Crystal, Symmetry, Case, Theory, Remark, Result, experimental value
cubic titanium disulfide, -, "Cu_Ti, 25% Cu-doped", DFT-PBEsol, -, lattice constant a 9.586 Å; mean distance from the doped site to its 6 nearest neighbours 2.381 Å; change in volume per atom -0.969 %, -
ThTlTe₂Br, "P2₁/m, monoclinic", -, DFT-r2SCAN, -, volume 40.4 Å³ per atom, -
MgBiO₃, "R-3, rhombohedral", -, MACE-MPA-0 (machine-learned potential), -, bulk modulus 126 GPa, -
LaRh₂Si₂N(100), "I4/mmm, tetragonal", 6.0-Å-thick slab, WC, -, work function 3.65 eV, -
spinel manganese gallate, -, -, BLYP, not the ground state, largest spin moment on one atom 4.490 μB, "ordered moment = 3.6 μB (cubic, for Mn, 4.2 K)"
NbTi2SnS8, C2, -, HSE06+D3(BJ), -, density of states within about 0.4 eV of the Fermi level 0.241 states/eV per atom, -
YFe₂GeP, "I4mm, tetragonal", "As_P, 1/5 substitution", HSEsol, -, density of states within about 0.4 eV of the Fermi level 0.328 states/eV per atom, -
GaAlSe₃(11-20), "R3c, rhombohedral", 6.4-Å-thick slab, DFT-HSE06, "doubtful: the cells may differ in a second way, such as a distortion that only some of them made, so their differences needn't come from the stated change", computed smallest direct gap 1.666 eV, -
InBP₂, "R3m, rhombohedral", -, DFT-PBEsol, -, formation energy 0.12 eV per atom, -
RbBeF3, P212121, -, DFT-PBEsol, -, formation energy -3.14 eV per atom, -
GaAlSb₂, "Pca2₁, orthorhombic", -, DFT-r2SCAN, -, computed gap between filled and empty levels 0.000 eV, -
D019 PuGa₃, -, "Zn_Ga, 1/18 substitution", DFT-HSE06, not the ground state; doubtful: it includes the strain energy of another functional's geometry, substitution energy 0.12 eV, -
cubic dititanium carbide, -, "Y_Ti, 1/32 substitution", DFT-r2SCAN, -, substitution energy 1.61 eV, -
ScBiSb₂Se₆, -, "neutral V_Sb (6-fold site) in a sheet, 20 atoms per supercell", DFT (LDA), doubtful, work function 5.73 eV, -
AgCuTeO(100), "P4/nmm, tetragonal", 3.8-Å-thick slab, SG4, -, work function 4.81 eV, -
CaCoGa₆, "P4/mmm, tetragonal", "neutral V_Ga (9-fold site), 32-site supercell, all Δμ = 0 relative to the elemental phases", DFT-r2SCAN, -, formation energy 1.56 eV, -